Simulation summary

CH₃CHOH_ad on the iridium (111) facet already bearing Cp ligands at a surface density of 1.9 nm⁻², 1.61 nm² cell by rev-vdW-DF2 (remark: this method missed its lab check on clean surfaces; the layer has a lower arrangement that the search missed; the clean surface's cell may differ in width) => change in adsorbate binding energy from the clean surface (positive = weakened, negative = strengthened) 0.15 eV
non-crystalline In–Ga–Zn oxide with [In]:[Ga]:[Zn] = 1:3:6, O atom (bonded to 2 In and 2 Zn; 3.58 Å from the defect) at interstitial H (charge -1; as a hydroxyl; nearest metals Ga at 2.3 Å, Zn at 2.3 Å, Zn at 2.6 Å, Zn at 2.7 Å and Zn at 2.8 Å) by r²SCAN (remark: such values missed their lab check; a learned potential made the glass; metals trap two of the electrons, and in HSE06 such forms are almost never as stable as charge +1) => C_Q(¹⁷O) -2.15 MHz, quadrupolar asymmetry 0.17
ferroelectric orthorhombic HfO₂, vacancy–lanthanum complex (V_O–La_Hf), charge 0, spin 1/2, on the O site with 3 Hf at a mean 2.10 Å, about C1 symmetry, nucleus: O with 4 Hf at 2.09 to 2.32 Å, 2.2 Å from the atom with the most spin by r²SCAN on HSE06 geometries (remark: the electron may be partly the host's own) => e²qQ/h for ¹⁷O -0.96 MHz, N↑ − N↓ in the atom's Voronoi cell 0.084 electrons
C (Fd3̄m, #227), vacancy–oxygen complex (V_C–O_C), net spin 0 μB at charge +2 and 1 μB at charge +1 by HISS (remark: may be a broken-symmetry spin state) => generalized coordinate change ΔQ, charge states +2/+1 0.39 amu^½ Å, largest atom displacement on changing charge state, +2/+1 0.04 Å
the gas-phase protolysis Ru(CH3)Cp(CO)2 + CH3OH → Ru(CH3O)Cp(CO)2 + CH4 by ωB97M-V//ωB97X-D3(BJ) (remark: this method missed its lab check on activation energies) => TS enthalpy at 298 K relative to separated reactants (singlet pathway, step 1 of 2) 152.2 kJ/mol
the gas-phase ligand exchange Hf(N(CH3)2)3Cp + Zn(C2H5)2 → Hf(N(CH3)2)2(C2H5)Cp + Zn(N(CH3)2)(C2H5) by PBE0-D3(BJ)//ωB97X-D3(BJ) (remark: not checked against measurements) => ΔH_r(T = 298 K) 65.1 kJ/mol
α-cristobalite SiO2(101) with 4.9 single silanols per nm², reaction O-Zr(MeCp)2(OMe)* + H2O → O-Zr(MeCp)2(OH)* + MeOH (co-reactant's ligand exchange; following O-H* + Zr(MeCp)2Me(OMe) → O-Zr(MeCp)2(OMe)* + CH4; the grafted Zr is bonded to one O of the surface), 1.63 nm² cell by HSE06-D3(BJ)//r²SCAN+rVV10 => slab LUMO energy relative to vacuum after the reaction step (any gaseous product removed) -0.97 eV
bare tetragonal W2N(001), of the β-Mo2N type, recoil ejection of N from the surface, kick along the outward normal to the N atom, which has 5 N-W bonds to the surface and is outermost, 1.46 nm² cell at 0 K by r²SCAN molecular dynamics (remark: not checked against measurements) => estimated outward kinetic energy E_k retained by the nitrogen atom after ejection by a recoil of 8.519 eV 0.22 eV, estimated outward kinetic energy E_k retained by the nitrogen atom after ejection by a recoil of 11.73 eV 3.49 eV